Calculated properties

Crystal & System & Method & Remark & Vertical emission energy if radiative (electron capture at charge +4) [eV] & Vertical photoionization energy (electron release from charge +3) [eV] \\
\hline
baddeleyite-type hafnium dioxide & As-on-O substitution, O site in a shell of 4 Hf, mean radius 2.20 Å, charge states +4 and +3 with net moments of 1 μB and 0 μB respectively & HISS & it has rearranged away from the named sites; one charge is never the lowest (negative U); an unsure charge correction; such values missed their lab check & 3.61 & 5.58 \\